Simulation summary

Within HSE06+D3, monoclinic InCsBr3 (space group P21/c, No. 14) is found to have a cell volume per atom of 36 Å3/atom.
Experimentally, TaBiO4 (phase not stated) has a band gap of 2.6 eV. orthorhombic TaBiO4 was studied in HSE06, where its theoretical bandgap energy equals 4.5 eV.